Calculated properties

VCoSi in Pnma, #62 was studied in derived from the RPA on formation and cohesion (on PBEsol's orbitals), where its mass-specific heat of formation −ΔHf/m from the RPA equals 1.154 kJ/g.
YB2C2 in P4/mbm was studied in derived from the RPA on formation and cohesion (on PBEsol's orbitals), where its mass-specific heat of formation −ΔHf/m from the RPA equals 1.959 kJ/g.